Calculated properties

Compound, Space group, System, Theory, Remark, Result
zirconium diselenide, C2/m, -, hybrid DFT (HSE06), -, average volume per atom 21.4 A^3/atom
Zr2Co2Au, P4/mbm, "(100) surface, 3.4 Å film", DFT (LDA), -, electronic density of states near the Fermi level (within about 0.2 eV) 1.161 states/eV per atom; electron spin polarization in an energy window around E_F -23.72 %; largest single-site spin moment (m_max) 0.609 μB
MgSnP, R-3m, -, DFT-PBEsol, -, E_form -0.29 eV/atom
(1 1 0) MgAgCuIn surface, F-43m, 4.6 Å slab, TM, -, E_vac − E_F 4.10 eV
Ba5Sb4, P2_1/c, "lead-for-antimony substitution (7-fold site), substituted fraction x = 1/16", r2SCAN+rVV10, -, net μ_spin per cell 1 μB
LaYAgCu, P4mm, -, BEEF-vdW, -, electronic density of states near the Fermi level (within about 0.2 eV) 0.948 states/eV per atom
ScHf2Ir9, P4/mmm, "neutral vacancy on the hafnium sublattice, 24-atom simulation cell, with respect to the elemental phases", DFT-PBEsol, -, defect formation energy 6.18 eV
(10-10) Sc4Rh2NiGa surface, R-3m, 6.5 Å slab, HSEsol, -, electronic density of states near the Fermi level (within about 0.2 eV) 0.505 states/eV per atom
GeI2, P-3m1, "sheet, 4 layers", rev-vdW-DF2, -, calculated band-gap energy 1.99 eV
Zn6S5Se, C2, "(100) surface, 17.2 Å film", DFT (LDA), doubtful: it includes the strain energy of another functional's geometry, surface energy per unit area 0.63 J m-2
NiSeS, R-3m, "sheet, 1L", PBEsol+DMFT, -, largest long-lived d-shell local moment in the paramagnetic state 0.136 μB; largest instantaneous d-shell moment m_inst 1.100 μB; effective mass enhancement 1.236
SiGe, Pmmn, "neutral silicon-on-germanium antisite defect, 32-atom cell, Ge-rich growth conditions", hybrid DFT (HSE06), doubtful: it includes the strain energy of another functional's geometry, defect formation energy -0.07 eV
TiCuAl5, R3m, "neutral interstitial oxygen, 28-atom simulation cell, with respect to the elemental phases", hybrid DFT (HSE06), doubtful: it includes the strain energy of another functional's geometry, defect formation energy -2.71 eV
Ni8Au, I4/mmm, -, PBEsol+DMFT, -, largest long-lived d-shell local moment in the paramagnetic state 0.352 μB; largest instantaneous d-shell moment m_inst 1.038 μB
CaLa3Pt2, Pmc2_1, "neutral lanthanum-on-calcium antisite defect, 24-atom simulation cell, with respect to the elemental phases", DFT-PBEsol, -, defect formation energy -0.10 eV
(0 1 0) CuIn2Se3Cl surface, Cm, 10.2 Å slab, SevenNet-l3i5 (machine-learned potential), -, surface energy per unit area 0.33 J m-2